DFT results

## monoclinic BaMgC2N4 in No. 10
N12-SX results
remark: doubtful: it includes the strain energy of another functional's geometry
ΔH_mix relative to MgCN2 (R-3m) and BaCN2 (R-3m): 113.7 meV per atom